We ran LAK on r2SCAN geometries on a Zn atom (bonded to 4 O at 1.94 to 2.02 Å) (the higher in coupling of 2 such) in low-density a-InGaZnO4 model with ρ = 5.53 g·cm⁻³ (defect-free, quenched sample 7) (remark: such values missed their lab check; a learned potential made the glass) and found that its quadrupole coupling C_Q of ⁶⁷Zn is 23.2 MHz.